Simulation summary

PBEsol run on Br4K3Li (#221) (remark: doubtful: the cell and its end members may not have kept one structure) finished: ΔH_mix relative to LiBr (Fm-3m) and KBr (Fm-3m) = 80.05 meV per atom